Simulation summary

AlN(101̄0) with adsorbed NH₂ (one per top Al) and H (one per top N), reaction N-AlMe(OiPr)* + N2H4 → N-Al(OiPr)(NHNH2)* + CH4 (co-reactant's ligand exchange; following N-H* + AlMe2(OiPr) → N-AlMe(OiPr)* + CH4; the grafted Al is bonded to one N and one NH2 of the surface), 0.93 nm² surface cell by transition-state theory on ωB97M-V//r²SCAN+rVV10 (remark: r2SCAN+rVV10 missed its lab check on barriers; a higher saddle may lie on the way; a lower path may exist) => log10 of the rate constant of crossing the barrier in s⁻¹ (from the adsorbed state, 300 °C) -2.3, log10 of the rate constant of crossing the barrier in s⁻¹ (from the adsorbed state, 400 °C) -0.1
clean (100) surface of CoO, ligand transfer O* + SF4 → O-SF3* + F*, which hands F to a top Co atom (originally bonded to 5 O), 1.42 nm² surface cell by r²SCAN+rVV10 (remark: not checked against measurements; includes a rearrangement of the surface) => reaction energy (from the separated reactants to the product) -1.23 eV
thermal ALD of RhSi on Si-terminated MnP-type RhSi(011) (axes b < a < c) from Rh(acac)(CO)2, then SiH2I2, doses: 10 Pa for 2 s then 100 Pa for 10 s, with 5 s purges, acac: acetylacetonate by a mean-field microkinetic model on RPBE//rev-vdW-DF2 (worse than guessing on published processes) (remark: this model missed its lab check; growth from the precursor alone may be false; the precursor already loosens a ligand as it lands; the model has no sink for the precursor's carbon, so any that stays limits growth; some by-products' volatility is assumed; no growth of RhSi, with solid SiO2 favoured; that may be false, as this functional puts deposition too far uphill) => net Rh growth per cycle (100 °C) 0.016 atoms/nm², net Si growth per cycle (100 °C) 0.0073 atoms/nm², net Rh growth per cycle (200 °C) 0.00 atoms/nm², net Si growth per cycle (200 °C) 0.010 atoms/nm², net Rh growth per cycle (300 °C) 0.14 atoms/nm², net Si growth per cycle (300 °C) 0.15 atoms/nm²
SiH2Cl2 adsorbed on GaN(0001), with H on three in four of the top Ga atoms, coverage 0.95 per nm², intact by r²SCAN+rVV10 (remark: the slab has an unscreened polarization field; at best metastable, as a reacted form is lower in r2SCAN+rVV10; a bond of the surface opens) => net Bader charge on the adsorbate 0.07 e, vacuum level shift on adsorption -0.77 eV
α-cristobalite SiO₂(101) with 4.9 Q³ silanols/nm², N atom (in F4H3N2W; bonded to 2 H, N and W) of the adsorbed product of the step O-WF5* + N2H4 → O-WF4(NHNH2)* + HF (earlier: WF6 binds at O-H and loses F as HF), at a coverage of 0.61/nm² by r²SCAN ΔSCF on r²SCAN+rVV10 geometries (remark: its lab check passed, but had no case like this; the product may have lower forms) => core-level N 1s binding energy (from the vacuum level of the adsorbate-free surface, calibrated to one measured line) 407.69 eV
hafnon (HfSiO₄), Hᵢ-Si(Hf), global-minimum configuration found for each charge state by HSE06 (remark: not checked against measurements) => lowest principal value of the elastic dipole (positive if it expands the crystal) (charge +1, Fermi level at the valence band top) -19.4 eV, middle principal value of the elastic dipole (positive if it expands the crystal) (charge +1, Fermi level at the valence band top) -8.4 eV, highest principal value of the elastic dipole (positive if it expands the crystal) (charge +1, Fermi level at the valence band top) 11.6 eV
hexagonal La₂O₃ (P3̄m1, no. 164), Pdᵢ defect, most stable configuration on the diffusion path by r²SCAN (remark: a rival form or path lies close; not checked against measurements) => lowest principal value of the elastic dipole (positive if it expands the crystal) (charge +2, Fermi level at the valence band top) 6.1 eV, middle principal value of the elastic dipole (positive if it expands the crystal) (charge +2, Fermi level at the valence band top) 10.8 eV, highest principal value of the elastic dipole (positive if it expands the crystal) (charge +2, Fermi level at the valence band top) 20.0 eV
dissociative electron attachment to gas-phase Mo(CO)₅(py) yielding Mo(CO)₅⁻ and pyridine, py: pyridine by B2GP-PLYP-D3(BJ)//ωB97X-D3(BJ) (remark: not checked against measurements) => thermochemical threshold energy at 0 K -0.36 eV
TiN (Fm-3m), cleavage through a sheet of Pt on Ti sites in the (100) plane, 2.79 Pt per nm² or 1 per 4 primitive cells of the plane, neutral cell, cut between atomic planes 2.12 Å apart, with Ti and N outermost on both sides by r²SCAN => rigid separation energy (at a rigid opening of 0.25 Å) 0.392 J/m², rigid separation energy (at a rigid opening of 0.33 Å) 0.587 J/m², rigid separation energy (at a rigid opening of 0.45 Å) 0.875 J/m², rigid separation energy (at a rigid opening of 0.65 Å) 1.293 J/m², rigid separation energy (at a rigid opening of 0.9 Å) 1.698 J/m², rigid separation energy (at a rigid opening of 1.4 Å) 2.216 J/m²
cubic diamond (C), Tc(C) defect, M_tot = 1 μ_B at q = 0, M_tot = 0 μ_B at q = -1 by HISS (remark: such values missed their lab check) => emission width at 0 K (electron capture at charge 0) 0.12 eV, emission width at 0 K (hole capture at charge -1) 0.12 eV
rutile GeO2 (P42/mnm), As on Ge's site next to N on O's site, charge 0, Cs symmetry by PBEsol at r²SCAN's lattice => bond length N-As (at the defect) 1.790 Å
interstitially incorporated Be in amorphous TiB₂, initially placed in the largest voids and relaxed, averaged over sites by RPBE on r²SCAN geometries (remark: the same calculation in r2SCAN missed its lab check; a learned potential made the glass; the glass settled further at some sites; other atoms move most in some hops; single hops understate the barrier to diffusion) => barrier of the easiest single hop 0.78 eV, solution energy at the easiest hop's saddle (against bulk Be) 0.72 eV
W self-diffusion along the Σ5 (001) twist grain boundary in bcc W by RPBE (remark: the same calculation in r2SCAN missed its lab check) => formation energy of the W vacancy 1.75 eV, formation energy of the W self-interstitial 1.74 eV
Si→Cl substitution at the coincident-site-lattice interface of C54 TiSi₂(001) and TiN(111) with N termination, Si-site substitutional, d = 2.1 Å from the interface plane, solute density 1 per 1.38 nm², commensurate at 7:19 surface cells, rotated through 4.2°, TiN lattice strained by -3.1% and -3.6%, axes labelled so a < b < c by r²SCAN (remark: not checked against measurements; an idealized interface, with no sites tried inside the TiN; may depend strongly on the coverage; the solute relaxes over 1 Å off that site) => segregation energy from a substitutional site in bulk TiSi2 (negative if bound) -1.31 eV
tetragonal (P4mm) BaTiO₃(001) sandwiched between short-circuited Pt(001) electrodes, BaO-terminated, 25 cation planes, fcc-Pt electrodes strained to the film, abrupt single domain by r²SCAN+rVV10 (remark: this method missed its lab check; includes any change in the interface's bonding) => change in the electron barrier on polarization switching (pointing away from the electrode minus toward it) -0.48 eV, effective screening length -0.056 Å
Ru(0001) with a (2×2) O adlayer at quarter-monolayer coverage in hcp hollows, band of the torsion of CH3 bonded to C (mixed with the motion of the slab's own bonds; one mode per cell) at the reacting site after the step ZnEt2 → ZnEt* + Et*, cell area 1.0 nm² by rev-vdW-DF2 (remark: such values missed their lab check in r2SCAN+rVV10; the product may have lower forms) => harmonic wavenumber 292 cm-1
amorphous In-Ga-Zn-O (In:Ga:Zn = 1:3:2), O atom (neighbours Zn at 1.91 Å (which has 4 O), Zn at 1.93 Å (4 O), Zn at 2.01 Å (4 O), Ga at 2.23 Å (5 O)), sample 5, generated by quenching, no defect introduced, smeared by 1 eV, energy axis anchored to the peak position measured for ZnO by r²SCAN with half a core hole (remark: not checked against measurements; a learned potential made the glass) => peak cross-section of the O K-edge absorption (1st of 2 peaks) 1.46 Mb, peak cross-section of the O K-edge absorption (2nd of 2 peaks) 0.89 Mb
Ru2Al3 (I4/mmm), Sc migration by the vacancy mechanism, on Ru's site, paired with a vacancy of Ru, rich limits set by the pure elements or spontaneous vacancies, ignoring other compounds by optB86b-vdW on r²SCAN geometries (remark: the same calculation in r2SCAN missed its lab check; a structure wasn't relaxed in its final electronic state; an upper bound; diffusion in real samples may be far faster) => activation energy of diffusion with equilibrium vacancies (Ru-rich) 4.99 eV, activation energy of diffusion with equilibrium vacancies (Al-rich) 3.31 eV
bixbyite In2O3 (Ia-3), N on O's site next to Zr on In's site, charge 0, C1 symmetry by HSE06 at r²SCAN's lattice => bond length N-Zr (at the defect) 2.069 Å
homogeneous gas reaction WOCl₄ + HBr → W(OH)BrCl₄ (addition route) by CCSD(T)//ωB97X-D3(BJ) (remark: not checked against measurements; its basis overbinds saddles with such heavy atoms, so the barrier is probably too low) => activation enthalpy at 298 K (from separated reactants, singlet path) 90.0 kJ/mol
interstitial oxygen near the interface between amorphous HfO₂ and the underlying amorphous Al₂O₃, d = 1.5 Å from interface 1 into a-Al₂O₃, bonding: 2 O (q = +2), 2 Al + 1 Hf (q = -2) by r²SCAN (remark: one site in one model; one charge is only metastable; the glass itself may hold the carrier; the same calculation in HSE06 missed its lab check) => transition level above valence band of amorphous HfO2 (+1/0) -0.68 eV
gaseous Ga(OH)3, name: trihydroxogallium by binary-encounter-Bethe (BEB) theory on G0W0 levels//ωB97X-D3(BJ) (remark: this method missed its lab check) => peak total electron-impact ionization cross section 8.85 Å²
amorphous In-Ga-Zn-O (In:Ga:Zn = 1:4:1), In atom (bonded to 6 O; 3.84 Å from the defect) at an O vacancy with one H 2.5 Å away (charge +1; as H on metal; the missing O was bonded to 3 Ga; the metals nearest to the vacant site are Ga at 1.8 Å, Ga at 2.2 Å, Ga at 2.3 Å, Zn at 2.8 Å and Ga at 3.1 Å) by HSE06 on r²SCAN geometries (remark: such values missed their lab check, which had only other elements; a learned potential made the glass) => quadrupole coupling C_Q of ¹¹⁵In -132 MHz
GaAl3P4 (P-43m), Sn on P's site, an ordered alloy by r²SCAN (remark: this charge state isn't settled) => Bader charge of the Sn atom (defect charge +2) -0.52 e
amorphous Si2N2O with 1.7 NH2, 3.4 OH and 3.4 NH per nm², reaction NH2* + MeOH → OMe* + NH3 (surface group's replacement), 1.18 nm² cell by RPBE//r²SCAN+rVV10 (remark: not checked against measurements; a more strongly bound state lies off this path; one patch of a glass that a learned potential made; the gas binds more strongly elsewhere, from where a barrier would be higher) => adsorption energy before reaction (negative if bound) -0.28 eV
wurtzite ZnO(0001) film sandwiched between two W(110) electrodes under short-circuit boundary conditions, 8 cation planes thick, bcc W strained to fit the film, single domain, at the interface that the polarization points away from by r²SCAN+rVV10 (remark: not checked against measurements; an interface reacted) => areal density of contacts from the film's O to the electrode's W 24.4 per nm², shortest length of contacts from the film's O to the electrode's W 1.99 Å, mean length of contacts from the film's O to the electrode's W 2.10 Å, areal density of contacts from the film's Zn to the electrode's W 28.8 per nm², shortest length of contacts from the film's Zn to the electrode's W 2.70 Å, mean length of contacts from the film's Zn to the electrode's W 2.97 Å
cubic Sc₂O₃, Va(O)-F(O), charge +1, atom: O with 4 Sc at 2.10 to 2.18 Å and 1 F at 2.71 Å, 2.6 Å from the defect by PBEsol ΔSCF on r²SCAN geometries (remark: such values missed their lab check) => core-level O 1s binding-energy shift (relative to the perfect crystal) 0.35 eV
amorphous In-Ga-Zn-O (In:Ga:Zn = 3:1:1), O atom (bonded to 4 In at 2.12 to 2.31 Å), pristine structure from quench run 7 by LAK on r²SCAN geometries (remark: such values missed their lab check; a learned potential made the glass) => quadrupole coupling C_Q of ¹⁷O 3.02 MHz
Ni(100) with adsorbed SiH₂Cl₂ and no other surface species or termination layer, molecular adsorption, coverage 1.04 nm⁻² by rev-vdW-DF2 (remark: the same calculation in r2SCAN+rVV10 missed its lab check; at best metastable, as a reacted form is lower in r2SCAN+rVV10) => adsorption energy (negative if bound) -0.52 eV
gas-phase Rh(Me-amd)(CO)₂ + CH₃ -> Rh(CH₃NC(CH₂)NCH₃)(CO)₂ + CH₄, Me-amd: N,N'-dimethylacetamidinate by ωB97X-D3(BJ) => Hirshfeld charge on the Rh in the first product 0.22 e, C-H distance (new bond in the second product) 1.10 Å, C-H Mayer bond order (new bond in the second product) 1.00, Hirshfeld charge on the C in the second product -0.17 e
amorphous Ga-Zn oxide (Ga:Zn = 2:1), 14 O atoms (those within 4 Å of the defect) at an O vacancy holding one H (charge -1; as H on metal; the missing O was bonded to 2 Ga and 1 Zn; nearest metals Ga at 1.8 Å, Ga at 1.9 Å, Ga at 3.1 Å, Ga at 3.1 Å and Zn at 3.3 Å) by r²SCAN (remark: not checked against measurements; a learned potential made the glass; metals trap two of the electrons; without the cell's charged background, about 0.2 eV higher per unit of positive charge) => mean initial-state O 1s binding-energy shift (relative to the same atoms without the defect) 0.14 eV
monoclinic HfO2 (P21/c), interstitial Ni, net spin 1 μB at charge +1 and 0 μB at charge 0 by HISS (remark: a lower electronic state was found; such values missed their lab check) => vertical photoionization energy (electron release from charge 0) 2.96 eV